## OH-terminated α-quartz SiO$_{2}$(0001) (geminal silanols, 9.7 OH/nm²), etch step (*O)SiF3 + PF3(g) → *OPF2 + SiF4(g) (PF3 breaking the last Si-O back bond; once the site has reacted with 1 HF), lateral cell size: 1.44 nm²
rev-vdW-DF2//r²SCAN+rVV10 results
remark: not checked against measurements
pre-reaction adsorption energy (negative = favorable): -0.16 eV
ΣE(isolated products) − ΣE(isolated reactants): 0.34 eV
rxn energy (sep. reactants → sep. products, best site found): 0.06 eV
relative energy of the adsorbed product state (separated reactants = 0): 0.10 eV

## Si(100)-2×1 slab with the dangling bond of every dimer atom saturated by one H, reaction Si-H* + Ta(NMe2)5 → Si-NMe2* + TaH(NMe2)4 (ligand's swap with surface hydrogen), computational cell spanning 1.18 nm^2
HSE06-D3(BJ)//r²SCAN+rVV10 results
remark: not checked against measurements
adsorption energy prior to reaction (negative values indicate binding): -0.95 eV
final-state energy with the by-product desorbed, referenced to the isolated reactants: -0.04 eV
relative energy of the adsorbed product state before desorption (separated reactants = 0): -0.01 eV
desorption energy of the gas-phase product: -0.03 eV